{"compound": "Nb2Mn3Be", "space_group": "R-3m", "method": "linear response in PBEsol", "λep": 0.62}
{"compound": "trigonal intermetallic Ti3Nb2Mn6Al", "space_group": "#164", "method": "linear response in PBEsol", "λep": 0.66}